Calculated properties

crystal	symmetry	functional	remark	formation energy referenced to the P1 phases of Cu2ZnSiTe4 and Cu2ZnSiSe4 [meV per atom]
Cu4Zn2Si2TeSe7	P1	LDA	doubtful: it includes the strain energy of another functional's geometry	7.309